{"formula": "amorphous SiO₂ surface bearing 4.1 OH groups per nm²", "case": "reaction O-H* + Mn(iPr-amd)2 → O-Mn(iPr-amd)* + HiPr-amd (Mn(iPr-amd)2 = bis(N,N'-diisopropylacetamidinato)manganese) at a full inhibitor layer of (dimethylamino)trimethylsilane (bound by SiMe3(NMe2) + H* → SiC3H9* + C2H7N; 2.8 per nm²), less one molecule per cell,, 10 Pa gas pressure, 1.45 nm² cell", "xc": "transition-state theory on rev-vdW-DF2//r2SCAN+rVV10", "remark": "not checked against measurements; one patch of a glass that a learned potential made; the slab has a lower form; with estimated vibrations", "decadic logarithm of the reverse reaction rate constant, k in s⁻¹, at 250 °C": 5.0, "decadic logarithm of the reaction probability per incident molecule at 250 °C": -10.0}
{"formula": "amorphous HfO₂ surface bearing 6.7 OH groups per nm²", "case": "reaction MoOCl4 → MoOCl4* (in which the surface's O-H bond parts), 10 Pa gas pressure, 1.19 nm² cell", "xc": "transition-state theory on HSE06-D3(BJ)//r2SCAN+rVV10", "remark": "r2SCAN+rVV10 missed its lab check on sticking probabilities; a structure isn't fully relaxed; includes a rearrangement of the surface; its electronic state is in doubt; one patch of a glass that a learned potential made; other bonds change too; with estimated vibrations", "log10(r_net / s⁻¹) per site at 150 °C, competing reactions neglected": -11.6, "log10(r_net / s⁻¹) per site at 250 °C, competing reactions neglected": -7.1, "log10(r_net / s⁻¹) per site at 350 °C, competing reactions neglected": -4.0, "log10(r_net / s⁻¹) per site at 450 °C, competing reactions neglected": -1.8}
{"formula": "TiN (100), bare", "case": "Mo(CO)6 adsorbed on a full inhibitor layer of butyltrihydroxysilane (bound by Si(nBu)(OH)3 → SiC4H11O3* + ½ H2; 5.6 per nm²), less one molecule per cell,, A = 1.78 nm² per cell", "xc": "transition-state theory on r2SCAN+rVV10", "remark": "not checked against measurements; its electronic state is in doubt; with estimated vibrations", "molecular desorption activation energy from the local Arrhenius slope at 250 °C [eV]": 0.51, "log10 of the frequency factor for molecular desorption in s⁻¹ at 250 °C": 16.4, "150 °C rate constant for desorption as the intact molecule, as log10(k/s⁻¹)": 10.3, "250 °C rate constant for desorption as the intact molecule, as log10(k/s⁻¹)": 11.5, "350 °C rate constant for desorption as the intact molecule, as log10(k/s⁻¹)": 12.2}
{"formula": "clean ruthenium (0001) surface", "case": "reaction HfCl4 → HfCl3* + Cl* at a full inhibitor layer of methanesulfonic acid (bound by MeSO3H → CH3SO3* + ½ H2; 5.7 per nm²), less one molecule per cell,, 10 Pa gas pressure, 1.57 nm² cell", "xc": "transition-state theory on r2SCAN+rVV10", "remark": "not checked against measurements; a lower path may exist; an inhibitor lifts off the surface, over an unknown barrier; from a constrained structure, not a true saddle; includes a rearrangement of the surface; the inhibitors move aside, over an unknown barrier; the top may be a constrained point on the way into the layer; with estimated vibrations", "log10 of the prefactor of the reaction from the adsorbed state in s⁻¹ at 250 °C": 13.2, "log10(k/s⁻¹) from the adsorbed state at 250 °C": 1.1}
{"formula": "clean copper (100) surface", "case": "reaction Ru(tmm)(CO)3 → Ru(tmm)(CO)2* + CO* (Ru(tmm)(CO)3 = tricarbonyl(trimethylenemethane)ruthenium), A = 1.01 nm² per cell", "xc": "rev-vdW-DF2//r2SCAN+rVV10", "remark": "r2SCAN+rVV10 missed its lab check on barriers; a higher saddle may lie on the way", "TS energy relative to separated reactants [eV]": -0.50}
{"formula": "clean tungsten (110) surface", "case": "tetrakis(dimethylamido)hafnium adsorbed on a full inhibitor layer of phenylphosphonic acid (bound by PhPO3H2 → PC6H6O3* + ½ H2; 2.0 per nm²), A = 1.48 nm² per cell", "xc": "r2SCAN+rVV10", "remark": "not checked against measurements", "adsorption energy for molecular (undissociated) adsorption, negative if favourable [eV]": -1.03}
{"formula": "(2×1)-O/Mo(110) with 1/2 ML of O at 3-fold sites", "case": "MoCl5 adsorbed on a full inhibitor layer of (dimethylamino)trimethylsilane (bound by SiMe3(NMe2) → SiC3H9* + C2H6N*; 1.1 per nm²), less one molecule per cell,, A = 1.82 nm² per cell", "xc": "r2SCAN+rVV10", "minimum Mo(molecule)–O(surface) distance [Å]": 2.21, "minimum Cl(molecule)–Mo(surface) distance [Å]": 2.49, "vertical distance of the precursor's Mo above the undisturbed layer's highest heavy atom [Å]": -0.6, "sum of the Bader net atomic charges over the adsorbed molecule [e]": -0.95}